Computed values

compound, system, method, density of states within about 0.2 eV of the Fermi energy [states/eV per atom]
C11b molybdenum disilicide(001) slab, 11.7 Å thick, vdW-DF-cx, 0.325